Calculated properties

We ran PBEsol on CoPt<sub>2</sub>Ni (space group R-3m) and found that its density of states within about 0.2 eV of the Fermi energy is 1.117 states/eV per atom, its mean Fermi speed is 3.624 10⁵ m/s, its degree of spin polarisation around E<sub>F</sub> is -61.12 %, its G<sub>VRH</sub> is 116.4 GPa, its Hill-averaged Young's modulus is 302.9 GPa and its elastic constant C<sub>11</sub> is 445.4 GPa.

When PtRh<sub>3</sub>Al<sub>4</sub> (space group Im-3m) is calculated with r²SCAN, the formation energy per atom is -1.1 eV atom⁻¹.

We ran BEEF-vdW on Hf<sub>Sc</sub> in Sc<sub>2</sub>RhGa<sub>8</sub> (space group Cmmm) (1 in 6) and found that its density of states within about 0.4 eV of the Fermi energy is 0.331 states/eV per atom.

We ran LDA on the (10-10) face of CaCuAs (space group P-62m) (11.7 Å film) (remark: doubtful: it includes the strain energy of another functional's geometry) and found that its surface formation energy is 1.1 J/m2.

We ran HISS+SOC on the (100) face of Cu<sub>2</sub>AlBSe<sub>4</sub> (space group I-4) (8.1 Å film) (remark: doubtful: the cells may differ in a second way, such as a distortion that only some of them made, so their differences needn't come from the stated change) and found that its computed band gap is 2.5 eV.

We ran PBEsol on CdGePAs (space group Cc) and found that its computed band gap is 0.2 eV.

When KClF<sub>2</sub> (space group R-3m) is calculated with PET-MAD-S 1.6+D3(BJ) (machine-learned potential), the lowest zone-center optical phonon frequency (negative if imaginary) is 86.25 cm-1.

We ran PBEsol on V<sub>Ti</sub><sup>×</sup> (6-fold site) in Ti<sub>3</sub>C<sub>2</sub>As (space group P6<sub>3</sub>/mmc) (48-atom cell) and found that its density of states within about 0.4 eV of the Fermi energy is 0.413 states/eV per atom.

When YHOS (space group P21/m) is calculated with SevenNet-l3i5 (machine-learned potential), the atomic volume is 16 Å^3/atom.

When Ca<sub>2</sub>BiF (space group P4/nmm) is calculated with r2SCAN+D3(BJ)-ATM+SOC, the atomic volume is 24 Å^3/atom.

When the (010) face of Cd<sub>2</sub>HgS<sub>2</sub>Se (space group Imm2) (6.3 Å film) is calculated with rev-vdW-DF2, the computed band gap is 1.1 eV.

We ran r²SCAN on Al<sub>2</sub>B<sub>5</sub>N<sub>7</sub> (space group R3m) and found that its formation energy per atom is -1.1 eV atom⁻¹.

We ran r²SCAN on the (11-20) surface of Ca2AsI (space group R-3m) (6.5 Å film) and found that its VBM depth below vacuum is 3.7 eV.

When Nb<sub>Hf</sub> in HfRh<sub>3</sub>Ge<sub>2</sub> (space group P6<sub>3</sub>/mmc) (1 in 6) is calculated with r2SCAN+SOC, the substitution energy E<sub>sub</sub> is 1.5 eV.

When V<sub>Ti</sub><sup>×</sup> (6-fold site) in Ti<sub>5</sub>Pt<sub>3</sub> (space group P-4m2) (32-atom cell, Pt-rich) is calculated with HSE06 (remark: doubtful: it includes the strain energy of another functional's geometry), the formation energy is 2.1 eV.

We ran r2SCAN+D3(BJ) on a neutral Au-on-Mg antisite in MgAuF5 (space group P-1) (28-atom cell) and found that its total spin magnetic moment of the cell is 1 Bohr magnetons and its largest single-site spin moment (m<sub>max</sub>) is 0.548 Bohr magnetons.